Compound, Theory, Density [g/cm³], Mean distance to the nearest neighbour [Å], Lattice constant a [Å], Lattice constant c [Å], Shortest distance from Ti to another atom [Å], measured
TiO2 (anatase), DFT-PBE, 3.777, 1.948, 3.803, 9.712, 1.948, "density = 3.894 g/cm³ (anatase, 298 K, X-ray density from lattice parameters), a = 3.785, c = 9.514 Å (anatase)"